DFT results

* Sn6Ge2Te5Se3 (space group Immm): PBEsol (remark: doubtful: the cell and its end members may not have kept one structure) energy of mixing from Sn3GeTe4 and Sn3GeSe4 in the P4/mmm structure 11.52 meV/atom